{"compound": "Zr3Ge3N8", "space_group": "R-3m", "system": "neutral zirconium vacancy (6-fold site), calculated in a cell of 28 atoms", "method": "DFT-PBEsol", "remark": "doubtful: the moment doesn't fit the electron count, so bands are partly filled on this k-mesh", "calculated widest DOS gap near the Fermi level EF [eV]": 1.273, "calculated HOMO-LUMO energy gap ΔEHL [eV]": 0.000}
{"compound": "antimony(III) sulfide", "space_group": "R-3m", "system": "sulfur-site iodine (3-fold site), substituted fraction x = 1/21", "method": "PBE+D3(BJ)", "substitution energy [eV]": 0.4}